DFT results

formula; system; functional; remark; reaction energy for separately adsorbed reactants and products [eV]
CH3OH* → CH3O* + H* on Mo(110) already carrying 6.2 × 10¹⁴ Br adatoms/cm²; 1.12 nm² surface supercell; RPBE//rev-vdW-DF2; not checked against measurements; -1.11
reaction Ru(hfac)2* + O* → Ru(CF3C(O)CC(CF3)O)(hfac)* + OH* on Ru(0001); hfac: hexafluoroacetylacetonate; r²SCAN+rVV10//rev-vdW-DF2; this method puts whole depositions too far uphill; 1.08